Calculated properties

At the LDA level, m-phase Hf0.5Zr0.5O2 (P21/c) with a cerium content of 9.38% of all cations (stress-free, one quasi-random Zr15Hf14Ce3O64 cell) (remark: not checked against measurements) shows a tr(ε_∞)/3 of 5.36.
According to r2SCAN, t-HfO2:In (P42/nmc) with 6.25% In on the cation sublattice and 1.56% charge-compensating V_O on the O sublattice (clamped to the polar phase's (001) plane at 0% biaxial strain, in its own lowest orientation, one quasi-random Hf30In2O63 cell) (remark: not checked against measurements; the tetragonal cell is distorted, and is tetragonal only on average) has a tr(ε_∞)/3 of 4.66.
According to PBEsol, Al-Nb co-doped m-ZrO2 (P21/c), 12.5 cat% Al and 12.5 cat% Nb (stress-free, one quasi-random Zr24Al4Nb4O64 cell) (remark: not checked against measurements) has a tr(ε_∞)/3 of 5.35.
According to r2SCAN, Hf0.5Zr0.5O2 in the polar orthorhombic Pca2_1 structure with Y replacing 6.25% and Ce replacing 3.12% of the cations, charge-balanced by vacancies on 1.56% of the O sites (stress-free, one quasi-random Zr15Hf14Y2CeO63 cell) (remark: not checked against measurements) has a tr(ε_∞)/3 of 4.87.
According to HSE06, tetragonal (P42/nmc) Hf0.5Zr0.5O2 co-doped with La on 6.25% and Ti on 3.12% of the cation sites, with compensating vacancies on 1.56% of the O sites (stress-free, one quasi-random Zr15Hf14La2TiO63 cell) (remark: not checked against measurements; the tetragonal cell is distorted, and is tetragonal only on average) has a tr(ε_∞)/3 of 4.55.
According to r²SCAN+rVV10, t-Hf0.5Zr0.5O2:Mg (P42/nmc) with 3.12% Mg on the cation sublattice and 1.56% charge-compensating V_O on the O sublattice (clamped to the polar phase's (111) plane at -2% biaxial strain, in its own lowest orientation, one quasi-random Zr16Hf15MgO63 cell) (remark: not checked against measurements; the tetragonal cell is distorted, and is tetragonal only on average) has a tr(ε_∞)/3 of 4.81.
According to PBEsol, tetragonal (P42/nmc) ZrO2 co-doped with 12.5 at.% Al and 12.5 at.% Ta (cation basis) (stress-free, one quasi-random Zr24Al4Ta4O64 cell) (remark: not checked against measurements; the tetragonal cell is distorted, and is tetragonal only on average; the cell is held, and may deform if free) has a tr(ε_∞)/3 of 5.37.
According to HSE06, Pca2₁ HfO2 with Ca on 6.25% and Mo on 6.25% of the cation sites (stress-free, one quasi-random Hf28Ca2Mo2O64 cell) (remark: not checked against measurements) has a tr(ε_∞)/3 of 4.53.
At the LDA level, t-ZrO2:Gd (P42/nmc) with 6.25% Gd on the cation sublattice and 1.56% charge-compensating V_O on the O sublattice (stress-free, one quasi-random Zr30Gd2O63 cell) (remark: not checked against measurements) shows a tr(ε_∞)/3 of 5.53.
At the r2SCAN level, monoclinic (P21/c) HfO2 with Al on 6.25% of the cation sites and compensating vacancies on 1.56% of the O sites, with the dopants filling adjacent cation planes in turn, normal to the polar phase's b axis (stress-free, Hf30Al2O63 cell) (remark: not checked against measurements) shows a tr(ε_∞)/3 of 4.44.
At the r2SCAN level, Pca2₁ ZrO2 with 18.8% Al on cation sites, compensated by vacancies on 4.69% of O sites (stress-free, one quasi-random Zr26Al6O61 cell) (remark: not checked against measurements; the polar phase is strongly distorted) shows a tr(ε_∞)/3 of 4.66.
According to r²SCAN+rVV10, tetragonal (P42/nmc) ZrO2 with Ti on 6.25% of the cation sites (clamped to the polar phase's (111) plane at 0% biaxial strain, in its own lowest orientation, one quasi-random Zr30Ti2O64 cell) (remark: not checked against measurements) has a tr(ε_∞)/3 of 5.14.
According to LDA, In-Ta co-doped m-Hf0.5Zr0.5O2 (P21/c), 12.5 cat% In and 12.5 cat% Ta (stress-free, one quasi-random Hf12Zr12In4Ta4O64 cell) (remark: not checked against measurements) has a tr(ε_∞)/3 of 5.23.
According to PBEsol, W-doped polar orthorhombic (Pca2_1) HfO2 with W on 6.25% of the cation sites and compensating vacancies on 3.12% of the cation sites (stress-free, one quasi-random Hf29W2O64 cell) (remark: not checked against measurements) has a tr(ε_∞)/3 of 5.28.
According to r²SCAN+rVV10, polar orthorhombic (Pca21) Hf0.5Zr0.5O2 with Tm on 18.8% of the cation sites and compensating vacancies on 4.69% of the O sites (stress-free, one quasi-random Hf13Zr13Tm6O61 cell) (remark: not checked against measurements; the polar phase is strongly distorted) has a tr(ε_∞)/3 of 4.67.
At the r2SCAN level, tetragonal (P42/nmc) Hf0.5Zr0.5O2 with Ti on 6.25% of the cation sites (stress-free, one quasi-random Hf15Zr15Ti2O64 cell) (remark: not checked against measurements; the tetragonal cell is distorted, and is tetragonal only on average; the cell is held, and may deform if free) shows a tr(ε_∞)/3 of 4.92.